## Ag₂GeTe₃ [No. 44]
PBEsol results
incompressibility: 49 GPa